crystal; space group; theory; average volume per atom [Å3/atom]
Zr2NiZnGe2; Immm; PBEsol; 16.0
LiAg3; P63/mmc; PBEsol; 16.0
MgZnO2; P4/mmm; LDA; 9.2
HfZrS3Te; Cm; rVV10; 25.5